{"formula": "CaZnSSe", "sg": "#160", "xc": "LDA", "formation energy from the elements [eV/atom]": -1.28}
{"formula": "U₂Fe₃Si", "sg": "#194", "xc": "BEEF-vdW", "remark": "doubtful: it includes the strain energy of another functional's geometry", "formation energy from the elements [eV/atom]": -0.35}
{"formula": "AsSe₂", "sg": "#166", "xc": "LDA", "remark": "doubtful: it includes the strain energy of another functional's geometry", "formation energy from the elements [eV/atom]": -0.02}
{"formula": "Zr2CoSb", "sg": "P21/m", "xc": "optPBE-vdW", "formation energy from the elements [eV/atom]": -0.55}
{"formula": "Y₄CuAg₂In", "sg": "#166", "xc": "PBEsol", "formation energy from the elements [eV/atom]": -0.36}
{"formula": "Sc₂CoCGe", "sg": "#12", "xc": "LDA", "remark": "doubtful: it includes the strain energy of another functional's geometry", "formation energy from the elements [eV/atom]": -0.58}
{"formula": "PbCd₃SSe₃", "sg": "#156", "xc": "PBEsol", "formation energy from the elements [eV/atom]": -0.48}
{"formula": "ordered KIn₀.₅Ga₀.₅Te₂", "sg": "#5", "xc": "PET-MAD-S 1.6 (machine-learned potential)", "formation energy from the elements [eV/atom]": -0.85}